DFT results

the gas-phase dissociative electron attachment e⁻ + SiEtF → SiF⁻ + C2H5 was studied in r2SCAN-D4//ωB97X-D3(BJ) (remark: not checked against measurements), where its thermochemical threshold at 0 K equals 1.74 eV.
Within GGA-PBEsol, a 6-atom Ir cluster on bare β-Si3N4(0001) (lowest form found, unreacted with the surface) (remark: the same calculation in r2SCAN+rVV10 missed its lab check; the program warned about an electronic state; the surface is metastable, as it has a lower form) is found to have a binding energy per atom relative to isolated adatoms (positive = bound) of 0.13 eV, an energy required to detach a single atom from the cluster onto the bare surface as an isolated adatom of 0.20 eV, a formation energy per metal atom (reference: bulk metal) of 1.38 eV, an Eb/n relative to isolated gas-phase atoms (positive = bound) of 7.00 eV, an E_frag (4 + 2 atoms, fragments adsorbed) of -0.46 eV and an E_frag (3 + 3 atoms, fragments adsorbed) of -1.02 eV.
LuCuSb2 (P4/nmm) (r2SCAN structure) was studied in LAK, where its (ρ₀λ)_a, constant mean free path equals 14.3 ×10⁻¹⁶ Ω m², its resistivity–mean free path product for transport along c, constant-λ approximation equals 39.7 ×10⁻¹⁶ Ω m² and its resistivity times electron mean free path (same λ for all states, from the directional mean of the conductivity) equals 18.2 ×10⁻¹⁶ Ω m².
The reaction O-H* + Hf(NMe2)4 → O-Hf(NMe2)3* + HNMe2 (Hf(NMe2)4 = tetrakis(dimethylamido)hafnium) at a full inhibitor layer of (dimethylamino)trimethylsilane (bound by SiMe3(NMe2) + H* → SiC3H9* + C2H7N; 2.7 per nm²) on amorphous WO3 surface bearing 4.1 OH groups per square nanometer, a model of the native oxide on W metal (in-plane cell area 1.46 nm², pressure of the gas 10 Pa) was studied in transition-state theory on rev-vdW-DF2//r2SCAN+rVV10 (remark: not checked against measurements; a surface atom is drawn up, over an unknown barrier; from a constrained structure, not a true saddle; one patch of a glass that a learned potential made; the true top may be higher; with estimated vibrations), where its common logarithm of the net per-site reaction rate in s⁻¹ at 150 °C, competition from other reactions ignored equals -39.1, its common logarithm of the net per-site reaction rate in s⁻¹ at 250 °C, competition from other reactions ignored equals -32.7 and its common logarithm of the net per-site reaction rate in s⁻¹ at 350 °C, competition from other reactions ignored equals -28.2.
the bimolecular gas-phase exchange SiHCl3 + SiH(CH3)3 → SiH2Cl2 + SiCl(CH3)3 was studied in transition-state theory with Eckart tunneling on CCSD(T)//ωB97X-D3(BJ) (remark: not checked against measurements), where its log10 k_HPL at 100 °C (k in cm³/molecule/s) equals -38.4, its log10 k_HPL at 200 °C (k in cm³/molecule/s) equals -33.4, its log10 k_HPL at 300 °C (k in cm³/molecule/s) equals -30.1 and its log10 k_HPL at 400 °C (k in cm³/molecule/s) equals -27.8.
CH2NH on Al-terminated Al3Ta(110) was studied in detailed balance with unit sticking on r2SCAN+rVV10//rev-vdW-DF2 (remark: the same calculation in rev-vdW-DF2 missed its lab check on binding energies), where its log₁₀ of the desorption rate coefficient in s⁻¹ at 200 °C equals 0.8, its log₁₀ of the desorption rate coefficient in s⁻¹ at 300 °C equals 3.8 and its log₁₀ of the desorption rate coefficient in s⁻¹ at 400 °C equals 5.8.
A C atom (bonded to 3 H and N; one of 6 alike) of intact adsorbed Al(NMe2)3 on bare Si(100), with buckled dimers (p(2×2)) (coverage 0.85 per nm²) was studied in r2SCAN on r2SCAN+rVV10 geometries, where its Bader effective charge of carbon in the ground state equals 0.24 e, its final-state Bader charge of C, including the core-hole charge equals -0.81 e, its Bader electron gain ΔN of the adsorbate in response to core ionization (overestimates the transferred charge) equals 0.22 and its range (max − min) of C 1s shifts over like atoms in the initial-state approximation equals 0.59 eV.
the reaction Pt(CH2)* → Pt* + CH2* on Pt(111) was studied in RPBE//rev-vdW-DF2, where its reaction barrier measured from the adsorbed reactant equals 0.82 eV.
Within transition-state theory on ωB97M-V//r2SCAN+rVV10, the reaction [C2H3O2]* + MoO2Cl2 → Cl* + [C2H3O2]MoO2Cl* at a full inhibitor layer of acetic acid (bound by AcOH + OH* → C2H3O2* + H2O; 5.4 per nm²), less one molecule per cell, on a-Al2O3 slab with 7.2 surface OH per nm² (in-plane cell area 1.11 nm², pressure of the gas 10 Pa) (remark: not checked against measurements; one patch of a glass that a learned potential made; the product can fall back, so it assumes a further step that takes 1 s; the reference layer relaxed to a lower form; the slab has a lower form; with estimated vibrations) is found to have a common logarithm of the net per-site reaction rate in s⁻¹ at 250 °C, competition from other reactions ignored of -11.2, a common logarithm of the net per-site reaction rate in s⁻¹ at 400 °C, competition from other reactions ignored of -11.8 and a common logarithm of the net per-site reaction rate in s⁻¹ at 550 °C, competition from other reactions ignored of -12.2.
The reaction Zn* + 2 Cl* + PMe3(g) → Zn vacancy + ZnCl2(PMe3)(g) at a top Zn atom (originally bonded to 4 Cl) on δ-ZnCl2 (100) slab (1.82 nm² supercell) was studied in HSE06-D3(BJ)//r2SCAN+rVV10 (remark: not checked against measurements), where its net reaction energy per atom removed equals 1.48 eV.
Within RPBE-D3//r2SCAN+rVV10, In(acac)3 adsorbed on bare bixbyite In2O3(111) (not dissociated, surface concentration 0.56E14 cm-2) (remark: not checked against measurements; partly dissociated, with a bond stretched by over 18%) is found to have an adsorption energy, negative when adsorption is favourable of -2.30 eV.
Within rev-vdW-DF2, HF adsorbed on Mo/N-terminated β-Mo2N(001) (remark: this method missed its lab check) is found to have a surface binding energy of the adsorbate, Eb (negative if bound) of -0.49 eV.